r2SCAN+rVV10 run on oxygen on the sulfur site near the a-HfO2/1L-MoS2 interface, 2.1 Å from interface 1 on the monolayer MoS2 side, 3-fold Mo-coordinated site (remark: one site in one model; shallow levels aren't counted) finished: stable charge state q for all Fermi levels in the gap of the MoS2 monolayer = 0.00 e